tin indium gallium oxide glass (Sn0.38In0.36Ga0.26O1.69)
functional: r²SCAN+rVV10
remark: a learned potential made the glass; this method failed its lab check; its conductivities tend to be low
thermal conductivity at 100 K from Allen-Feldman theory: 0.429 W/(m K)
thermal conductivity at 150 K from Allen-Feldman theory: 0.571 W/(m K)
thermal conductivity at 200 K from Allen-Feldman theory: 0.671 W/(m K)
thermal conductivity at 250 K from Allen-Feldman theory: 0.741 W/(m K)
thermal conductivity at 400 K from Allen-Feldman theory: 0.851 W/(m K)
thermal conductivity at 500 K from Allen-Feldman theory: 0.884 W/(m K)

SiCaMgOx glass (Si:Ca:Mg = 68:26:6)
functional: r²SCAN+rVV10
remark: a learned potential made the glass; this method failed its lab check; its conductivities tend to be low
thermal conductivity at 100 K from Allen-Feldman theory: 0.456 W/(m K)
thermal conductivity at 150 K from Allen-Feldman theory: 0.620 W/(m K)
thermal conductivity at 200 K from Allen-Feldman theory: 0.730 W/(m K)
thermal conductivity at 250 K from Allen-Feldman theory: 0.806 W/(m K)
thermal conductivity at 400 K from Allen-Feldman theory: 0.939 W/(m K)
thermal conductivity at 500 K from Allen-Feldman theory: 0.987 W/(m K)

Ge–Te–Se glass (30 at.% Ge, 43 at.% Te and 27 at.% Se)
functional: r²SCAN+rVV10
remark: a learned potential made the glass; this method failed its lab check; its conductivities tend to be low
thermal conductivity at 100 K from Allen-Feldman theory: 0.122 W/(m K)
thermal conductivity at 150 K from Allen-Feldman theory: 0.127 W/(m K)
thermal conductivity at 200 K from Allen-Feldman theory: 0.129 W/(m K)
thermal conductivity at 250 K from Allen-Feldman theory: 0.130 W/(m K)
thermal conductivity at 400 K from Allen-Feldman theory: 0.131 W/(m K)
thermal conductivity at 500 K from Allen-Feldman theory: 0.131 W/(m K)

SiBaNbOx glass (Si:Ba:Nb = 48:29:23)
functional: r²SCAN+rVV10
remark: a learned potential made the glass; this method failed its lab check; its conductivities tend to be low
thermal conductivity at 100 K from Allen-Feldman theory: 0.315 W/(m K)
thermal conductivity at 150 K from Allen-Feldman theory: 0.401 W/(m K)
thermal conductivity at 200 K from Allen-Feldman theory: 0.459 W/(m K)
thermal conductivity at 250 K from Allen-Feldman theory: 0.502 W/(m K)
thermal conductivity at 400 K from Allen-Feldman theory: 0.578 W/(m K)
thermal conductivity at 500 K from Allen-Feldman theory: 0.606 W/(m K)

amorphous Si91Sr9 oxynitride with 67% N
functional: r²SCAN+rVV10
remark: a learned potential made the glass; this method failed its lab check; its conductivities tend to be low
thermal conductivity at 100 K from Allen-Feldman theory: 0.406 W/(m K)
thermal conductivity at 150 K from Allen-Feldman theory: 0.645 W/(m K)
thermal conductivity at 200 K from Allen-Feldman theory: 0.829 W/(m K)
thermal conductivity at 250 K from Allen-Feldman theory: 0.968 W/(m K)
thermal conductivity at 400 K from Allen-Feldman theory: 1.22 W/(m K)
thermal conductivity at 500 K from Allen-Feldman theory: 1.30 W/(m K)

HfZrYOx glass (Hf:Zr:Y = 63:27:10)
functional: r²SCAN+rVV10
remark: a learned potential made the glass; this method failed its lab check; its conductivities tend to be low
thermal conductivity at 600 K from Allen-Feldman theory: 1.04 W/(m K)

As–Te–Se glass (22 at.% As, 66 at.% Te and 12 at.% Se)
functional: r²SCAN+rVV10
remark: a learned potential made the glass; this method failed its lab check; its conductivities tend to be low
thermal conductivity at 100 K from Allen-Feldman theory: 0.131 W/(m K)
thermal conductivity at 150 K from Allen-Feldman theory: 0.135 W/(m K)
thermal conductivity at 200 K from Allen-Feldman theory: 0.137 W/(m K)
thermal conductivity at 250 K from Allen-Feldman theory: 0.138 W/(m K)
thermal conductivity at 400 K from Allen-Feldman theory: 0.139 W/(m K)
thermal conductivity at 500 K from Allen-Feldman theory: 0.139 W/(m K)

amorphous Ge15Se45Te40
functional: r²SCAN+rVV10
remark: a learned potential made the glass; this method failed its lab check; its conductivities tend to be low
thermal conductivity at 100 K from Allen-Feldman theory: 0.120 W/(m K)
thermal conductivity at 150 K from Allen-Feldman theory: 0.125 W/(m K)
thermal conductivity at 200 K from Allen-Feldman theory: 0.126 W/(m K)
thermal conductivity at 250 K from Allen-Feldman theory: 0.127 W/(m K)
thermal conductivity at 400 K from Allen-Feldman theory: 0.128 W/(m K)
thermal conductivity at 500 K from Allen-Feldman theory: 0.129 W/(m K)

amorphous Hf52Sc48 oxynitride with 29% N
functional: r²SCAN+rVV10
remark: a learned potential made the glass; this method failed its lab check; its conductivities tend to be low
thermal conductivity at 600 K from Allen-Feldman theory: 1.00 W/(m K)

As–Sb–Se glass (24 at.% As, 7 at.% Sb and 69 at.% Se)
functional: r²SCAN+rVV10
remark: a learned potential made the glass; this method failed its lab check; its conductivities tend to be low
thermal conductivity at 600 K from Allen-Feldman theory: 0.143 W/(m K)

HfAlOx glass (Hf:Al = 65:35)
functional: r²SCAN+rVV10
remark: a learned potential made the glass; this method failed its lab check; its conductivities tend to be low
thermal conductivity at 100 K from Allen-Feldman theory: 0.365 W/(m K)
thermal conductivity at 150 K from Allen-Feldman theory: 0.524 W/(m K)
thermal conductivity at 200 K from Allen-Feldman theory: 0.653 W/(m K)
thermal conductivity at 250 K from Allen-Feldman theory: 0.752 W/(m K)
thermal conductivity at 400 K from Allen-Feldman theory: 0.920 W/(m K)
thermal conductivity at 500 K from Allen-Feldman theory: 0.975 W/(m K)

TaYOx glass (Ta:Y = 50:50)
functional: r²SCAN+rVV10
remark: a learned potential made the glass; this method failed its lab check; its conductivities tend to be low
thermal conductivity at 100 K from Allen-Feldman theory: 0.411 W/(m K)
thermal conductivity at 150 K from Allen-Feldman theory: 0.553 W/(m K)
thermal conductivity at 200 K from Allen-Feldman theory: 0.653 W/(m K)
thermal conductivity at 250 K from Allen-Feldman theory: 0.725 W/(m K)
thermal conductivity at 400 K from Allen-Feldman theory: 0.840 W/(m K)
thermal conductivity at 500 K from Allen-Feldman theory: 0.875 W/(m K)

TaAlZrOx glass (Ta:Al:Zr = 68:16:16)
functional: r²SCAN+rVV10
remark: a learned potential made the glass; this method failed its lab check; its conductivities tend to be low
thermal conductivity at 600 K from Allen-Feldman theory: 0.904 W/(m K)

hafnium zirconium silicon oxide glass (Zr/(Hf+Zr+Si) = 0.28, Si/(Hf+Zr+Si) = 0.12)
functional: r²SCAN+rVV10
remark: a learned potential made the glass; this method failed its lab check; its conductivities tend to be low
thermal conductivity at 600 K from Allen-Feldman theory: 0.993 W/(m K)

Si-Ca-O-N glass (cation ratio Si:Ca = 69:31, N/(N+O) = 0.45)
functional: r²SCAN+rVV10
remark: a learned potential made the glass; this method failed its lab check; its conductivities tend to be low
thermal conductivity at 600 K from Allen-Feldman theory: 1.18 W/(m K)

Ge–P–Te–S glass (32 at.% Ge, 12 at.% P, 18 at.% Te and 38 at.% S)
functional: r²SCAN+rVV10
remark: a learned potential made the glass; this method failed its lab check; its conductivities tend to be low
thermal conductivity at 600 K from Allen-Feldman theory: 0.181 W/(m K)

amorphous Si81Zr19 oxide
functional: r²SCAN+rVV10
remark: a learned potential made the glass; this method failed its lab check; its conductivities tend to be low
thermal conductivity at 100 K from Allen-Feldman theory: 0.429 W/(m K)
thermal conductivity at 150 K from Allen-Feldman theory: 0.575 W/(m K)
thermal conductivity at 200 K from Allen-Feldman theory: 0.675 W/(m K)
thermal conductivity at 250 K from Allen-Feldman theory: 0.747 W/(m K)
thermal conductivity at 400 K from Allen-Feldman theory: 0.878 W/(m K)
thermal conductivity at 500 K from Allen-Feldman theory: 0.927 W/(m K)

tin indium gallium oxide glass (Sn0.58In0.24Ga0.18O1.79)
functional: r²SCAN+rVV10
remark: a learned potential made the glass; this method failed its lab check; its conductivities tend to be low
thermal conductivity at 100 K from Allen-Feldman theory: 0.433 W/(m K)
thermal conductivity at 150 K from Allen-Feldman theory: 0.576 W/(m K)
thermal conductivity at 200 K from Allen-Feldman theory: 0.675 W/(m K)
thermal conductivity at 250 K from Allen-Feldman theory: 0.745 W/(m K)
thermal conductivity at 400 K from Allen-Feldman theory: 0.854 W/(m K)
thermal conductivity at 500 K from Allen-Feldman theory: 0.888 W/(m K)

CaO-Al2O3-BaO-Y2O3-B2O3-MgO glass (27.3 mol% Al2O3, 9.2 mol% BaO, 6.2 mol% MgO, 4.8 mol% B2O3 and 2.2 mol% Y2O3, balance CaO)
functional: r²SCAN+rVV10
remark: a learned potential made the glass; this method failed its lab check; its conductivities tend to be low
thermal conductivity at 100 K from Allen-Feldman theory: 0.459 W/(m K)
thermal conductivity at 150 K from Allen-Feldman theory: 0.642 W/(m K)
thermal conductivity at 200 K from Allen-Feldman theory: 0.762 W/(m K)
thermal conductivity at 250 K from Allen-Feldman theory: 0.841 W/(m K)
thermal conductivity at 400 K from Allen-Feldman theory: 0.963 W/(m K)
thermal conductivity at 500 K from Allen-Feldman theory: 1.00 W/(m K)

an amorphous solid of 81.5% SiO2, 18.5% Na2O by moles
functional: r²SCAN+rVV10
remark: a learned potential made the glass; this method failed its lab check; its conductivities tend to be low
thermal conductivity at 600 K from Allen-Feldman theory: 0.973 W/(m K)

ZnInGeSiOx glass (Zn:In:Ge:Si = 65:14:13:8)
functional: r²SCAN+rVV10
remark: a learned potential made the glass; this method failed its lab check; its conductivities tend to be low
thermal conductivity at 600 K from Allen-Feldman theory: 0.800 W/(m K)

Ge–Te–Se glass (35 at.% Ge, 17 at.% Te and 48 at.% Se)
functional: r²SCAN+rVV10
remark: a learned potential made the glass; this method failed its lab check; its conductivities tend to be low
thermal conductivity at 100 K from Allen-Feldman theory: 0.137 W/(m K)
thermal conductivity at 150 K from Allen-Feldman theory: 0.146 W/(m K)
thermal conductivity at 200 K from Allen-Feldman theory: 0.150 W/(m K)
thermal conductivity at 250 K from Allen-Feldman theory: 0.151 W/(m K)
thermal conductivity at 400 K from Allen-Feldman theory: 0.154 W/(m K)
thermal conductivity at 500 K from Allen-Feldman theory: 0.154 W/(m K)

amorphous C42H29Si29 at 2.321 g/cm³
functional: r²SCAN+rVV10
remark: a learned potential made the glass; this method failed its lab check; its conductivities tend to be low
thermal conductivity at 100 K from Allen-Feldman theory: 0.393 W/(m K)
thermal conductivity at 150 K from Allen-Feldman theory: 0.612 W/(m K)
thermal conductivity at 200 K from Allen-Feldman theory: 0.771 W/(m K)
thermal conductivity at 250 K from Allen-Feldman theory: 0.884 W/(m K)
thermal conductivity at 400 K from Allen-Feldman theory: 1.07 W/(m K)
thermal conductivity at 500 K from Allen-Feldman theory: 1.13 W/(m K)

amorphous Ge29Sb19Se29Te23
functional: r²SCAN+rVV10
remark: a learned potential made the glass; this method failed its lab check; its conductivities tend to be low
thermal conductivity at 600 K from Allen-Feldman theory: 0.159 W/(m K)

As–Se–S glass (36 at.% As, 31 at.% Se and 33 at.% S)
functional: r²SCAN+rVV10
remark: a learned potential made the glass; this method failed its lab check; its conductivities tend to be low
thermal conductivity at 100 K from Allen-Feldman theory: 0.138 W/(m K)
thermal conductivity at 150 K from Allen-Feldman theory: 0.147 W/(m K)
thermal conductivity at 200 K from Allen-Feldman theory: 0.151 W/(m K)
thermal conductivity at 250 K from Allen-Feldman theory: 0.154 W/(m K)
thermal conductivity at 400 K from Allen-Feldman theory: 0.156 W/(m K)
thermal conductivity at 500 K from Allen-Feldman theory: 0.157 W/(m K)

amorphous Al46Ba20Mg19Si15 oxynitride with 16% N
functional: r²SCAN+rVV10
remark: a learned potential made the glass; this method failed its lab check; its conductivities tend to be low
thermal conductivity at 600 K from Allen-Feldman theory: 0.975 W/(m K)

amorphous Ti48Ta25Hf7Te20 oxide
functional: r²SCAN+rVV10
remark: a learned potential made the glass; this method failed its lab check; its conductivities tend to be low
thermal conductivity at 600 K from Allen-Feldman theory: 0.864 W/(m K)

B0.467C0.533:H glass (10 at.% H, 1.727 g/cc)
functional: r²SCAN+rVV10
remark: a learned potential made the glass; this method failed its lab check; its conductivities tend to be low
thermal conductivity at 600 K from Allen-Feldman theory: 1.78 W/(m K)

TaHfYOx glass (Ta:Hf:Y = 68:18:14)
functional: r²SCAN+rVV10
remark: a learned potential made the glass; this method failed its lab check; its conductivities tend to be low
thermal conductivity at 600 K from Allen-Feldman theory: 0.843 W/(m K)

amorphous La61Y39 oxide
functional: r²SCAN+rVV10
remark: a learned potential made the glass; this method failed its lab check; its conductivities tend to be low
thermal conductivity at 600 K from Allen-Feldman theory: 0.808 W/(m K)

AlSnZnOx glass (Al:Sn:Zn = 39:32:29)
functional: r²SCAN+rVV10
remark: a learned potential made the glass; this method failed its lab check; its conductivities tend to be low
thermal conductivity at 600 K from Allen-Feldman theory: 0.988 W/(m K)

Si-Al-O-N glass (cation ratio Si:Al = 88:12, N/(N+O) = 0.37)
functional: r²SCAN+rVV10
remark: a learned potential made the glass; this method failed its lab check; its conductivities tend to be low
thermal conductivity at 600 K from Allen-Feldman theory: 1.37 W/(m K)